DFT results

Compound, Space group, System, experiment, Theory, Remark, Calculated band gap [eV]
MgSc₂In, Pmmm, -, -, WC, -, 0.00
MgSc₃O, Pm3̄m, +3% [110]/[001] shear strain, -, HSE12, -, 0.00
Ru2Ag, P-6m2, -, -, PBEsol+SOC, -, 0.00
Cs₂SeN₂, R3̄m, -, -, HSE06, -, 2.20
La2Zn2GeSn, P-6m2, -, -, v2-sregTM, -, 0.00
BaNdN, P4/nmm, -, -, HSE06, -, 0.00
V₃In, P4/mmm, -, "V3In (A15, Pm-3n): band gap 0 eV (a metal, no gap)", r2SCAN+rVV10, -, 0.00
Gd3Te2Se, P-3m1, -, -, HSE06, not the ground state, 0.00
Sr₂CaAg, P4mm, -, -, HISS, -, 0.00
BaCaZn₂Ge₂, P3̄m1, keeping the BaCaZn₂Sn₂ lattice, -, r2SCAN+SOC, -, 0.00
CrCu₃, Fm3̄m, -, -, r2SCAN, not the ground state, 0.00
VZr₂Se₂S₄, C2/m, -, -, LDA, -, 0.00
MoSi₅Ge₆, P3m1, -, -, r2SCAN, -, 0.00
AgAlSiSe₄, I4̄, -, -, TASK, -, 3.18
Nowotny–Juza LiMgAs, -, -, -, MN12-L, -, 1.69
zinc-blende magnesium selenide, -, -, band gap 4.0 eV (zincblende), B1WC, -, 3.54
BiN2F5, Immm, +3.6% shear strain between [010] and [100], -, evGW0@r2SCAN, -, 6.99
Tl₂Au₂Se₃S, Amm2, -, -, HISS, doubtful, 0.60
eta-manganese(II) nitride, -, under uniaxial strain of -2.4% in the [001] direction, -, r2SCAN+rVV10, -, 0.00
Cs₂SnCd₂Te₄, C2/m, -, -, DSH, -, 1.84
Ba₂TlTaO₆, Fm3̄m, "uniaxial [001] strain of +1.6%, laterally clamped", -, HSE06, -, 3.86
rutile tin dioxide, -, +2% equibiaxial strain in (100), unstrained SnO2 (P42/mnm): band gap 3.6 eV (bulk), M08-SO, -, 5.90
B3P2Sb, P3m1, -1% biaxial strain in the (0001) plane, -, r2SCAN, -, 0.29
LuCoH₆, R3̄m, +0.75% equibiaxial strain in (0001), -, mTASK, -, 2.80